First-principles data

Within DFT-PBEsol, trigonal Mg₂CdZn₃Se₆ (magnesium cadmium zinc selenide) in P3m1 is found to have a formation energy per atom of -0.68 eV/atom.
Within DFT-PBEsol, tetragonal Cu₂GaAlSe₄ (copper gallium aluminum selenide) in I4̄ (+3.6% shear strain between [110] and [001]) (remark: without LO-TO splitting) is found to have a highest optical phonon frequency at Γ of 347 1/cm.
Within MACE-MPA-0 (machine-learned potential), monoclinic Y₂ScAu₃O₆ (yttrium scandium gold oxide) in C2/m is found to have a volume of 16.2 Å³/atom.
La4Lu in R-3m (at 2 GPa) was studied in DFT-PBEsol, where its lowest zone-center optical phonon frequency (negative if imaginary) equals 11.49 1/cm.